First-principles data

| Crystal | Space group | Functional | Remark | Normalized volume derivative of the magnetic moment, (V/M)(dM/dV) | Inverse volume compressibility [GPa] |
|---|---|---|---|---|---|
| SnRh₄FeMg₂ | P4/mmm | r²SCAN | - | 0.35 | 169 |
| Ir₃Co₅ | C2/c | r²SCAN | - | 1.09 | 258 |
| CrSc₆Te₂ | P6̄2m | r²SCAN | - | 1.16 | 65.7 |
| Er3CoSi3 | C2/m | r²SCAN | 4f moments left out | 1.41 | 103 |
| PdNiAgF₆ | P4₂nm | r²SCAN+U | - | 0.02 | 106 |
| Sc2Ti2GeSi | P4mm | r²SCAN | - | 0.84 | 105 |
| InFe₂Y | Pmma | r²SCAN | - | 0.68 | 84.0 |
| Au₂PdV | P2₁/m | r²SCAN | - | 1.05 | 151 |